Calculated properties

Ca-site Na (Na_Ca) in alpha-CaF2 (net spin 2 μB at charge +1 and 1 μB at charge 0) was studied in HSE06 (remark: from an extrapolated curve; such values missed their lab check), where its reorganisation energy λ for q = +1, starting at the q = 0 equilibrium geometry equals 2.74 eV and its dimensionless Huang–Rhys coupling constant S for the defect relaxing in charge state +1 from its charge 0 geometry equals 63.
Within HSE06//r2SCAN+rVV10, the reaction HCl(g) → HCl(surface, split or whole) on β-Si3N4(10-10) with 4.5 NH2 and 4.5 NH per nm², after adsorbing 4.5 HCl per nm² (1.32 nm² cell) (remark: not checked against measurements) is found to have a coverage-averaged reaction energy, 0 → this coverage of -1.03 eV and a coverage-averaged reaction energy, 3.0 nm⁻² → this coverage of -0.97 eV.
Within HSE06 on r2SCAN+rVV10 geometries, a substrate-free Hf0.5Zr0.5O2 film with a thickness of 6 cation layers, cut parallel to the (100) plane of the polar Pca21 crystal (polar axis c, Hf and Zr in alternate planes, at +3% biaxial strain, bare) (remark: not checked against measurements; it may have no barrier to the lower form; only metastable; the k-mesh can miss a band edge) is found to have an E_ea (positively polarised face) of 2.72 eV.
a vacant O site near the interface of SiO2 on 4H-SiC (0001) and (000-1) (3.5 Å into the amorphous SiO2 from interface 1, the Si face, (0001), of 4H-SiC against SiO2, total charge 0, reaction: Si-Si + a free H atom → Si• + H-Si, or a bridge of H) was studied in r2SCAN (remark: one path at one site in one model; the products have a lower arrangement; not checked against measurements), where its E_fin relative to the isolated neutral site and a free H atom equals -1.80 eV.
Within rev-vdW-DF2//r2SCAN+rVV10, the reaction AlCH3(g) + H* → AlH(CH3)* (insertion in a surface bond) at a surface Al atom on H-covered AlN(0001) (H on three top atoms in four, 1.00 nm² cell) (remark: not checked against measurements) is found to have an adsorption energy prior to reaction, negative for binding of -2.95 eV and an overall reaction energy, from the separated reactants to the product of -2.60 eV.
An O atom (bonded to 1 In and 2 Ga at 1.85 to 2.09 Å) in amorphous In-Ga-Zn oxide (In:Ga:Zn = 1:4:1) (defect-free, quenched sample 3) was studied in r2SCAN with semicore states (remark: such values missed their lab check; a learned potential made the glass), where its oxygen-17 quadrupolar coupling C_Q equals 5.59 MHz.
Within detailed balance with unit sticking on r2SCAN+rVV10//rev-vdW-DF2, CH3CH(CH3)NCHCH3 adsorbed on Al-terminated Ni2Al3(10-11) (remark: the same calculation in rev-vdW-DF2 missed its lab check on binding energies) is found to have a log10 k_des(200 °C) in s⁻¹ of -5.7, a log10 k_des(300 °C) in s⁻¹ of -1.4 and a log10 k_des(400 °C) in s⁻¹ of 1.5.
B-site Zr (Zr_B) in c-BN (charge +1) was studied in HSE06 (partly with r2SCAN force constants) + T-matrix (remark: not checked against measurements; the defect's scattering is probably a little low; a charged defect's resonance can depend on the cell's size; from a small supercell, whose images affect the defect strongly), where its lowest resonance frequency of phonon scattering from scattering phase shifts, sharp and broad resonances alike equals 4.4 THz.
Within r2SCAN ΔSCF, an O atom (neighbours Ga at 1.86 Å (which has 3 O), Ga at 1.89 Å (4 O), Zn at 1.99 Å (4 O); H at 2.16 Å; 2.16 Å from the defect) at an O vacancy with one H 3.9 Å away (charge -1; as H on metal; the missing O was bonded to 3 Ga; the metals nearest to the vacant site are Ga at 1.3 Å, Ga at 1.5 Å, Zn at 1.8 Å, Zn at 3.2 Å and Zn at 3.3 Å) in amorphous Ga-Zn-O with Ga:Zn = 1:1 (remark: not checked against measurements; a learned potential made the glass; metals trap two of the electrons; without the cell's charged background, about 0.2 eV higher per unit of positive charge) is found to have a ΔE_B(O 1s) with respect to the pristine-film O average of -0.24 eV.
Within HSE06 + one-dimensional multiphonon theory, Si-site Ga (Ga_Si) in beta-SiC (net spin 1 μB at charge 0 and 0 μB at charge -1) (remark: from an extrapolated curve; near or past the s-wave limit, so it only shows fast capture; such values missed their lab check badly, and real capture can be far faster) is found to have a σ_p(T = 300 K) for direct multiphonon capture of a hole at a defect of charge -1 of 7.3e-13 cm², a σ_p(T = 150 K) for direct multiphonon capture of a hole at a defect of charge -1 of 1.4e-12 cm², a σ_p(T = 450 K) for direct multiphonon capture of a hole at a defect of charge -1 of 4.8e-13 cm², a hole capture coefficient C_p at 300 K by direct multiphonon capture, initial charge state -1 of 6.5e-06 cm³/s and an apparent activation energy E_σ for hole capture at charge -1, from the cross-section near 300 K of -0.03 eV.
The etch step (*Ge)2(*SiH)Ge• + FNO(g) → (*Ge)2(*SiH)GeF + NO(g) (the dangling bond taking F from FNO) on Si0.5Ge0.5(100)-(2×1):H (one H per dimer atom) (1.22 nm² cell) was studied in r2SCAN+rVV10 (remark: one random arrangement of the alloy), where its ZPE(separated products) − ZPE(separated reactants) equals -0.02 eV.
A Zn atom (bonded to 4 O; 3.97 Å from the defect) at an O vacancy (charge 0; the missing O was bonded to 4 Zn; nearest metals Zn at 1.6 Å, Zn at 1.8 Å, Zn at 1.8 Å, Zn at 2.2 Å and Zn at 2.7 Å) in amorphous In-Zn oxide (In:Zn = 1:5) was studied in HSE06 on r2SCAN geometries (remark: such values missed their lab check; a learned potential made the glass; it may ionize in a larger cell), where its C_Q(⁶⁷Zn) equals -20.3 MHz.
A surface Ta atom (bonded to H and 10 Ta, and to Si of the adsorbate; 0.1 Å above the adsorbate-free surface's top heavy atom) beside reacted SiH(NMe2)3 (split into C6H18N3Si (on Ta) and H (on Ta)) on bare Ta(110) (coverage 0.81 per nm²) was studied in RPBE ΔSCF on r2SCAN+rVV10 geometries (remark: its lab check passed, but had no case like this; other products may be lower), where its binding energy of the Ta 4f7/2 photoemission line (zero at the Fermi level, calibrated using one measured line) equals 21.87 eV and its ΔBE(Ta 4f7/2) vs. the substrate peak equals 0.30 eV.
Within ωB97M-V//ωB97X-D3(BJ), gaseous Si(OMe)3(Me-amd) (name: (N,N'-dimethylacetamidinato)trimethoxysilane) (remark: not checked against measurements; the ion is at best metastable; a dipole-bound anion wouldn't show in this basis) is found to have an EA_ad of -0.59 eV.
Within PBEsol, an ordered substitutional alloy with Nb occupying 1/8 of the Ti sites in N1 Ti1 (Fm-3m) (neutral Ti7NbN8 cell of symmetry Fm-3m, in tension along [100], other stresses relaxed) is found to have a true tensile stress σ at ε = 15% of 35.1 GPa and a true tensile stress σ at ε = 17.5% of 34.1 GPa.
Within HSE06 (relaxed in HSE06) + transition-state theory with r2SCAN prefactors, two H at a single O vacancy site in amorphous In Ga Zn oxide with In, Ga and Zn in the atomic ratio 1:1:4 (mean over sites) (remark: a learned potential made the glass; not checked against measurements) is found to have a log10 of the lowest-barrier hop rate per second, two H on metals → one H on metal + hydroxyl, charge 0, 100 °C of -6.2, a log10 of the lowest-barrier hop rate per second, two H on metals → one H on metal + hydroxyl, charge 0, 250 °C of -0.8 and a log10 of the lowest-barrier hop rate per second, two H on metals → one H on metal + hydroxyl, charge 0, 400 °C of 2.3.